First-principles data

Calculations on Sc-doped layered hexagonal AlN (8.33% of cation sites, layers held flat) (in-plane lattice fixed to that of wurtzite (0001) at +2% biaxial strain, one Al44Sc4N48 special quasirandom structure) with r2SCAN+rVV10 yield an ECN of Al of 4.0, an average first-shell bond length of Al of 1.882 Å, an ECN of Sc of 4.6, an average first-shell bond length of Sc of 2.045 Å, an ECN of N of 4.0 and an average first-shell bond length of N of 1.891 Å.

Calculations on adsorbed Mo(C6H6)2 on bare Co(0001) (molecular adsorption, coverage 1.19 nm⁻²) with r2SCAN+rVV10 (remark: partly dissociated, with a bond stretched by over 18%) yield a shortest bond from adsorbate Mo to surface Co of 2.53 Å, a shortest bond from adsorbate C to surface Co of 2.05 Å, a largest change in d(Mo–C) from the free to the adsorbed molecule of 1.022 Å, a largest change in carbon-carbon bond length on adsorption of 0.058 Å and a largest change in d(C–H) from the free to the adsorbed molecule of 0.043 Å.

Calculations on the gas-phase dissociative ionization e⁻ + InH2(OiPr) → InH(OiPr) + H⁺ + 2 e⁻ with r2SCAN-D4//ωB97X-D3(BJ) (remark: not checked against measurements) yield a thermochemical threshold at 0 K of 16.39 eV.

Calculations on a polar Pca2_1 Hf0.5Zr0.5O2(001) slab between the (110) faces of two molybdenum electrodes shorted together (8 cation planes thick, ordered alloy, bcc Mo strained to fit the film, abrupt single-domain model, polarization counted from cubic fluorite, with 1/2 O removed and 1/2 F added for each outermost cation at its top interface, polarized toward the top interface, planes counted from the interface that the polarization points away from) with r2SCAN+rVV10 (remark: not checked against measurements) yield a mean net Bader charge on the cations of cation layer 1 of 2.45 e, a mean net Bader charge on the cations of cation layer 2 of 2.67 e, a mean net Bader charge on the cations of cation layer 3 of 2.67 e, a mean net Bader charge on the cations of cation layer 4 of 2.67 e, a mean net Bader charge on the cations of cation layer 5 of 2.67 e and a mean net Bader charge on the cations of cation layer 6 of 2.67 e.

With HSE06 ΔSCF on r2SCAN geometries, we obtain for an O atom (neighbours Zn at 2.01 Å (which has 5 O), In at 2.11 Å (5 O), In at 2.12 Å (5 O), Ga at 2.15 Å (5 O); 2.77 Å from the defect) at an O vacancy (charge +2; the missing O was bonded to 2 In and 1 Ga; nearest metals In at 2.3 Å, In at 2.3 Å, Ga at 2.4 Å, Zn at 2.6 Å and Zn at 3.4 Å) in non-crystalline In–Ga–Zn oxide with [In]:[Ga]:[Zn] = 4:2:3 (remark: not checked against measurements; a learned potential made the glass; without the cell's charged background, about 0.2 eV higher per unit of positive charge) an oxygen 1s core-level binding energy minus its mean value in the film without defects of 0.30 eV.

Calculations on boron substituted for silicon at the coincidence interface joining the silicon-terminated (111) faces of CoSi2 and 3C-SiC (1.10 nm² of interface per solute atom, surface cell ratio 9:13, relative rotation 13.9°, residual SiC strain 1.5% / 1.5%) with r²SCAN (remark: this method missed its lab check; an idealized interface, with no sites tried inside the SiC) yield a solute-induced change in the work of separation per solute atom in the Rice-Wang model, solute on the CoSi2 side after fracture (negative = embrittling) of 0.23 eV and a W_sep(segregated) − W_sep(clean) per unit area, solute on the CoSi2 fracture surface of 0.03 J m⁻².

Calculations on the reactant complex of the gas-phase reaction HfCp2Cl2 + Si(NH2)4 → Hf(NHSi(NH2)3)CpCl2 + CpH (singlet; second reactant: a molecular model of an amino group; surface modeled: silicon nitride) with PBE0-D3(BJ)//ωB97X-D3(BJ) (remark: not checked against measurements) yield an enthalpy at 298 K with respect to the infinitely separated reactants of -29.1 kJ/mol.

With HSE06 at r2SCAN's lattice, we obtain for N replacing O adjacent to Sn replacing Hf in monoclinic hafnium dioxide (charge +4, at a 3-fold site of O, C1 symmetry, local vibrational mode: the highest of 2) (remark: its lab check passed, but had no case like this) a ν_harm of 1171 1/cm.

With HSE, we obtain for oxygen vacancy (V_O) close to the interface between amorphous Al2O3 and amorphous SiO2 (layer: amorphous Al2O3, distance from interface 2: 5.4 Å, bonded atoms: 2 Al) (remark: one site in one model; shallow levels aren't counted; a nearby site is lower; a lower state of another sort isn't counted; includes a wider rearrangement of the stack; a lower structure may be missing) a stable charge state q at E_F = E_V (amorphous Al2O3) of 2 e and a stable defect charge for the Fermi level at the bottom of the conduction band of amorphous Al2O3 of 0.00 e.

With GGA-PBEsol, we obtain for polar orthorhombic (Pca21) Hf0.5Zr0.5O2 ((111) film at 0% biaxial strain, one quasi-random Hf16Zr16O64 cell, uniform polarization reversal through the tetragonal structure) (remark: the same calculation in r2SCAN+rVV10 missed its lab check; real films switch at far lower fields) a homogeneous-switching coercive field from the path's steepest slope, forward of 14.3 MV/cm and an intrinsic E_c from the steepest slope of the path (backward) of 14.4 MV/cm.

With RPBE//rev-vdW-DF2, we obtain for the reaction CHCHCHCHCH* → CHCHCHCHC* + H* on Ir(111) a forward activation barrier from the adsorbed reactant of 0.36 eV.

With GGA-PBEsol, we obtain for perovskite (BaTiO3)_8 containing 7 substitutional Sn at Ti positions (one quasi-random cell, stress-free, space group Pm-3m, pseudocubic axes a ≤ b ≤ c) (remark: not checked against measurements; its symmetry isn't settled) a lattice parameter a of 4.103 Å, a unit cell parameter b of 4.103 Å, a lattice constant c of 4.103 Å, a volume per formula unit of 69.09 Å^3 and a mean interoctahedral B–X–B bond angle of 180.0 °.

Calculations on one Li atom on defect-free freestanding single-layer 1T-HfSe2 with RPBE on r2SCAN+rVV10 geometries (remark: not checked against measurements; may not be converged) yield an activation energy for penetration of the sheet from the site where it lands of 2.93 eV.

Calculations on the dissociative attachment process e + PO2 → O⁻ + PO in the gas phase with PBE0-D3(BJ)//ωB97X-D3(BJ) (remark: not checked against measurements) yield a thermochemical threshold at 0 K of 3.78 eV.

With ωB97X-D3(BJ), we obtain for gaseous SiH3(OCH2CF3)⁻ (doublet, anion of: (2,2,2-trifluoroethoxy)silane) (remark: the ion is at best metastable) a maximum H–Si–O valence angle of 164 °.

With HSE06 ΔSCF on r2SCAN+rVV10 geometries, we obtain for an As atom (bonded to 3 O) of gaseous triethoxyarsine (As(OEt)3) (molecule in isolation) (remark: its lab check passed, but lacked some of these elements) an As 3d5/2 binding energy shift relative to As bonded to 3 H in gas-phase AsH3 of 0.69 eV.